Simulation summary

one Ba interstitial in porous carbon-doped oxide (SiCOH) with a methyl-to-Si ratio of 2/3, defect charge +2, energetically preferred site of each cell, arithmetic mean over cells by DFT-r2SCAN (remark: the glass is a bond-switching model) => Bader charge of Ba 1.72 e, net spin moment 0.0 μB
In-Ga-Zn oxide (amorphous, 1:3:6 metal atomic ratio), Zn atom (bonded to 4 O; 3.08 Å from the defect) at interstitial H (charge -1; as a hydroxyl; nearest metals Zn at 2.3 Å, Zn at 2.4 Å, Ga at 2.6 Å, Zn at 2.6 Å and In at 3.0 Å) by HSE06 on r²SCAN geometries (remark: such values missed their lab check; a learned potential made the glass; metals trap two of the electrons, and in HSE06 such forms are almost never as stable as charge +1; includes a lasting rearrangement of the glass) => quadrupole coupling C_Q of ⁶⁷Zn 16.8 MHz